compound, symmetry, system, theory, remark, result
FNSr₂, "Fd3̄m, cubic", -, DFT-LDA, -, electron effective mass 0.37 m_0
ordered CdS₀.₂₅Se₀.₇₅, "R3m, rhombohedral", "(0001) biaxial strain, ε = -2%", HSE, -, calculated lowest direct bandgap 1.492 eV; E(ε) − E(0) 6.467 meV per atom; average in-plane stress (σxx + σyy)/2 (tensile > 0) -1.865 GPa
Br₂Cl₂In₂Sr, "C2/m, monoclinic", -, rVV10, -, calculated lowest direct bandgap 2.612 eV
Ba2GeO4, I4/mmm, -, HSE, without LO-TO splitting, ω_max(Γ) 547 cm-1
Al₂AsGaInN₃, "Cm, monoclinic", -, DFT-LDA, -, E_f -0.8 eV/atom
Cu2HgTiSSe3, Cm, +1.5% shear strain between [001] and [010], GGA-PBEsol, -, calculated lowest direct bandgap 0.274 eV
AgNbTiW, "Pmmm, orthorhombic", -, PBEsol+DMFT, -, largest local d moment surviving at long times in the paramagnet 0.156 μ_B; instantaneous d-shell moment (maximum over sites) 1.748 μ_B; quasi-particle mass in units of the bare band mass 1.115
HfZrPd3Ag, Imm2, -, r²SCAN, -, D_calc 11.10 g/cm³; average nearest-neighbor distance 2.799 Å; a-axis lattice constant 4.894 Å; b lattice parameter 4.894 Å; length of lattice vector c 17.41 Å; mean separation ⟨d⟩ between hafnium and its 10 closest neighbors 2.851 Å